Calculated properties

- chalcopyrite lithium aluminum ditelluride: rSCAN hole mass (harmonic mean over directions) 0.461 m_e
- Cs2NaNbOH5 in I4mm: SevenNet-0 (machine-learned potential) formation energy -0.5 eV/atom
- monoclinic Sb₂STe₂ in P2/m, No. 10, +2% uniaxial strain along [010], other dimensions held: HLE17 median energy of the optical transitions 2.058 eV
- LuZnGe in P63/mmc: HSE06 (remark: doubtful: it relaxed to a cell whose proportions differ from the given one's by over 8%; without LO-TO splitting) highest zone-center phonon frequency 281 cm-1
- Al4PSb3 in R3m: r2SCAN lattice constant a 4.246 Å, lattice constant c 41.72 Å, density 3.856 g/cm³, mean distance to the nearest neighbour 2.556 Å
- monoclinic periodobenzene in P2₁/c, No. 14: optB88-vdW hole mass (harmonic mean over directions) 2.749 m_e
- tetragonal AgCdSbS₄ in I-4, No. 82, on the lattice of AgCdPS4: LDA hole mass (harmonic mean over directions) 0.299 m_e
- tetragonal LuAgSe₂ in P-42₁m, No. 113: PET-OMat-S+D3(BJ) (machine-learned potential) bulk modulus 60 GPa
- monoclinic Li₂MgSiS₂Te₂ in C2, No. 5: r2SCAN (remark: without LO-TO splitting) highest zone-center phonon frequency 502 cm-1
- PSe2 in C2: r2SCAN+D3(BJ) mean electron effective mass 0.71 m_e
- tetragonal Mn₄CoPtNi₄ in P4/m, No. 83, +3% biaxial strain in the (001) plane: PBEsol (remark: not the ground state) strain normal to the (001) plane -3.166 %
- Co2AlInO8 in P-1: PET-OMat-S (machine-learned potential) volume 10 Å³/atom
- rhombohedral ordered AlAs₀.₃₇₅Sb₀.₆₂₅ in R3m, No. 160, R3m order with 38% unlike pairs: PBEsol formation energy -0.2 eV/atom
- stannite CZGeS: WC theoretical smallest direct gap 0.659 eV; vs experiment: band gap = 2.25 eV (stannite, 300 K, direct)
- monoclinic BaSrZn₄O₆ in C2/m, No. 12: rigid-ion Morse (force field) (remark: doubtful: it relaxed to a cell whose proportions differ from the given one's by over 8%) shear modulus (Hill average) 42.41 GPa, Young's modulus (Hill average) 104.5 GPa, Poisson's ratio (Hill average) 0.232, longitudinal speed of sound in a polycrystal 4.438 km/s, transverse speed of sound in a polycrystal 2.623 km/s, elastic Debye temperature 367.2 K
- cubic scandium monophosphide in Fm-3m, No. 225, on the lattice of GaP: MACE-MPA-0 (machine-learned potential) longitudinal speed of sound in a polycrystal 8.712 km/s, transverse speed of sound in a polycrystal 5.132 km/s, elastic Debye temperature 660.8 K